W(CO)6 adsorbed on bare GaN(10-10), coverage 1.01 per nm², reacted: split into WC6O5 (on Ga and N) and O (on Ga), 1 C-O bond opened by ωB97M-V//r2SCAN+rVV10 (remark: not checked against measurements; other products may be lower) => reactive adsorption energy from the gas (negative if exothermic) -4.32 eV
theta-Al2O3 in C2/m, Hf on Al's site next to Si on Al's site, charge +1, spin 1/2, on the Al site with 4 O at a mean 1.77 Å and the Al site with 6 O at a mean 1.93 Å, about Cs symmetry, nucleus: Al with 6 O at 1.84 to 2.01 Å, 4.38 Å from the atom with the most spin by r2SCAN on HSE06 geometries (remark: this charge is never the stable one) => net spin on the atom (in its Voronoi cell) 0.008 electrons
the reaction Ru(acac)2(CO)2* → Ru(acac)2(CO)* + CO* on Ru(10-11), acac: acetylacetonate by rev-vdW-DF2 (remark: this method puts whole depositions too far uphill) => reaction energy (each species adsorbed separately) -0.97 eV
TaN in P-62m, Br migration by the interstitial mechanism, at rest Br takes a site of N and pushes that atom out by r2SCAN meta-GGA (remark: not checked against measurements; the small cell strains the interstitial, raising its energy; the small cell strains the saddle, raising its energy; a lower path may have been missed) => migration barrier for diffusion along [001] (without zero-point energy) 3.71 eV, migration barrier for diffusion along [001] (with zero-point energy) 3.70 eV
amorphous In-Ga oxide (In:Ga = 1:2), Ga atom (bonded to 4 O; 3.14 Å from the defect) at an O vacancy with one H 4.3 Å away (charge +1; as H on metal; the missing O was bonded to 1 In and 2 Ga; the metals nearest to the vacant site are Ga at 1.9 Å, In at 2.0 Å, Ga at 2.3 Å, In at 2.9 Å and Ga at 3.5 Å) by HSE06 on r2SCAN geometries (remark: such values missed their lab check; a learned potential made the glass; the sign means little, as η is near 1) => quadrupole coupling C_Q of ⁷¹Ga -13.7 MHz
self-diffusion along the Σ9 (114) symmetric [1-10] tilt boundary of an fcc Au bicrystal by r2SCAN meta-GGA (remark: this method missed its lab check) => activation energy including any defect formation (along [1-10]) 0.60 eV, activation energy including any defect formation (along [22-1]) 0.76 eV
CH3 on Al/Ni-terminated NiAl(110) with preadsorbed acac (2.4 nm⁻²), 1.64 nm² cell, acac: acetylacetonate by rev-vdW-DF2 => shortest bond from adsorbate C to surface Ni 2.10 Å, shortest bond from adsorbate C to surface Al 2.40 Å, longest C-H bond length within the adsorbate 1.11 Å
the gas-phase protolysis Sn(CH3O)3Cl + CH3OH → Sn(CH3O)4 + HCl by CCSD(T)//ωB97X-D3(BJ) => reaction enthalpy at 298 K 58.8 kJ/mol
stibnite Sb2S3 in Pnma, W on Sb's site, on the 4c site with 5 S neighbours at a mean 2.70 Å by r2SCAN+rVV10 => Bader charge of the W atom (defect charge +3) 1.92 e, Bader charge of the W atom (defect charge +2) 1.83 e, Bader charge of the W atom (defect charge +1) 1.69 e, Bader charge of the W atom (defect charge 0) 1.52 e, Bader charge of the W atom (defect charge -2) 1.50 e
CH3C(CH3)NH(ads) on Ni2Al3(10-11) with Al termination by RPBE//rev-vdW-DF2 (remark: the same calculation in rev-vdW-DF2 missed its lab check on binding energies) => harmonic free energy of adsorption at 10 Pa (200 °C) 0.06 eV, harmonic free energy of adsorption at 10 Pa (300 °C) 0.36 eV, harmonic free energy of adsorption at 10 Pa (400 °C) 0.64 eV
quartz (silica) in #154, Re_Si, charge 0, spin 1/2, about C2 symmetry, nucleus: O with 1 Si at 1.63 Å and 1 Re at 1.86 Å, 1.86 Å from the atom with the most spin, mean of 2 alike by r2SCAN on HSE06 geometries (remark: in a test radical the isotropic part was over 25% off the all-electron value) => isotropic ¹⁷O hyperfine coupling a -4.80 MHz, axial ¹⁷O hyperfine coupling b (A∥ = a + 2b) -8.29 MHz
single Fe adatom on clean InP(110), including any reaction with the surface by HSE06+D3(BJ)//r2SCAN+rVV10 (remark: the same calculation in r2SCAN+rVV10 missed its lab check; an atom lies within the surface; it reacts with the surface, and a lower structure may well be missing) => binding energy against the free atom (positive if bound) 3.25 eV